Simulation summary

## tetragonal KRb₃Ag₄Se₄ (I4mm, tetragonal), applied [001]–[110] shear of +3.6%
HSE06 results
calculated smallest direct gap: 1.388 eV
energy relative to the unstrained cell: 1.245 meV/atom
shear stress: 0.392 GPa

## Sr2AgO2I (R-3m)
HSE06 results
calculated band gap: 3.80 eV

## cubic ordered Mo₀.₇₅W₀.₂₅ (Pm-3n, cubic)
PBEsol+DMFT results
largest lasting moment of a d shell in the paramagnet: 0.064 μB
largest instantaneous moment of a d shell: 1.749 μB
mass enhancement of the quasiparticles: 1.077

## tetragonal AuCuGa₂Se₄ (I-4, tetragonal)
r2SCAN+D3(BJ) results
formation energy: -0.45 eV per atom

## hexagonal Cu₂InGaO₄ (P-6m2, hexagonal)
r2SCAN+D3(BJ) results
remark: doubtful
hole mass (harmonic mean over directions): 3.185 m_e

## Ti2CS (R3m)
r²SCAN results
remark: doubtful
resistivity from phonons at 300 K (in the basal plane): 22.27 μΩ cm
resistivity from phonons at 300 K (along c): 40.06 μΩ cm
electron-phonon coupling constant λ: 0.064
electrons' mean free path at 300 K: 27.83 nm
experiment: Ti2CS (MAX phase, P63/mmc): resistivity 52 μΩ cm (300 K, residual resistivity ratio 2.3)

## tetragonal Ca₄BiS₂Br (I4/mmm, tetragonal)
r²SCAN results
mean electronic relative permittivity: 5.815
long-wavelength refractive index (mean over directions): 2.412

## trigonal Mg₂SiO₄ (P-3m1, trigonal)
HSE06+BSE results
refractive index at 589 nm with excitons: 1.752
experiment: Mg2SiO4 (forsterite, Pnma): refractive index 1.63 (at 589 nm, single value)

## Li2NiO2 (Immm)
HSE06 results
calculated band gap: 3.78 eV

## rhombohedral MgSi₂ (R-3m, rhombohedral)
PBEsol results
density: 2.345 g/cm³
mean distance to the nearest neighbour: 2.533 Å
lattice constant a: 3.714 Å
lattice constant c: 14.31 Å
mean distance from the Si site to its 7 nearest neighbours: 2.652 Å

## BaZrF6 (Cmme), -1.5% biaxial strain in the (001) plane
GW (G₀W₀@HSE06) results
calculated band gap: 11.16 eV

## Pd3Zn (Pm-3m)
PBEsol+SOC results
remark: doubtful
density of states within about 0.2 eV of the Fermi level: 1.055 states/eV per atom

## rhombohedral Sn₇Se₅Te₂ (R-3m, rhombohedral), at the lattice parameters of Pb₇Se₅Te₂
PET-MAD-S 1.6 (machine-learned potential) results
remark: without LO-TO splitting
highest zone-center phonon: 142 cm⁻¹

## monoclinic Cu₂Al₂STe₃ (C2, monoclinic)
mBEEF results
hole mass (harmonic mean over directions): 0.372 m_e

## monoclinic NbWGe₂Si₂ (C2/m, monoclinic)
r²SCAN results
phonon-limited resistivity at 300 K: 17.0 μΩ cm

## rhombohedral Sn₃S (R-3c, rhombohedral)
r²SCAN results
volume: 26.1 Å³ per atom

## monoclinic CuInSn (P2/m, monoclinic)
PBEsol results
remark: without LO-TO splitting
highest zone-center phonon: 157 cm⁻¹

## monoclinic Cd₄Hg₂S₃Te₃ (Cm, monoclinic)
SCAN results
remark: doubtful: it includes the strain energy of another functional's geometry
formation energy: -0.41 eV per atom

## rhombohedral Ga₂Al₂P₃Sb (R3m, rhombohedral)
HSE06 results
calculated band gap: 0.60 eV

## Be2RuH6 (Fm-3m)
HSE06 results
electron effective mass: 0.70 electron masses

## rhombohedral Na₂PtI₆ (R-3, rhombohedral), +3% [11-20] uniaxial strain
r2SCAN+D3(BJ) results
lowest optical phonon at the zone centre (negative if imaginary): 34.18 cm⁻¹

## orthorhombic CaZnHf₂O₆ (Imm2, orthorhombic)
MS0 results
volume: 12.2 Å³ per atom

## Ba3Lu2O7 (I4/mmm)
HSE06 results
volume: 16.9 Å³ per atom

## monoclinic HgZn₃Te₂S₂ (Cm, monoclinic)
PBEsol results
volume: 24.8 Å³ per atom

## rhombohedral ordered Ge₀.₃₇₅Si₀.₆₂₅ (R3m, rhombohedral)
HSE06 results
lowest optical phonon at the zone centre (negative if imaginary): 64.87 cm⁻¹

## A15 V₃Ge, -1% [001] uniaxial strain
TM results
density of states within about 0.2 eV of the Fermi level: 1.475 states/eV per atom
energy relative to the unstrained cell: 1.082 meV/atom
uniaxial stress, positive in tension: -3.013 GPa

## BeCd2HgTe4 (I-42m)
r²SCAN results
hole mass (harmonic mean over directions): 0.217 m_e
highest zone-centre vibration of the computed cell: 413.9 cm⁻¹
energy of mixing from BeCd3Te4 and BeHg3Te4 in the I-42m structure: 0.560 meV/atom

## In2CuGa3O6 (C2/m), +3% biaxial strain in the (001) plane, other dimensions held
MACE-MPA-0 (machine-learned potential) results
lowest optical phonon at the zone centre (negative if imaginary): 38.99 cm⁻¹

## tetragonal LiSr₂AgO₄ (P4/mmm, tetragonal), +3% [001] uniaxial strain
HSE06 results
volume: 14.1 Å³ per atom

## tetragonal BaMg₄Sn₂Si (P4/mmm, tetragonal)
HSE06 results
calculated band gap: 0.00 eV

## monoclinic ReWS₂Se₂ (Cm, monoclinic)
SCAN+rVV10 results
density of states within about 0.2 eV of the Fermi level: 0.392 states/eV per atom

## Au2Al2S2TeSe (P1)
PBEsol results
remark: without LO-TO splitting
highest zone-center phonon: 420 cm⁻¹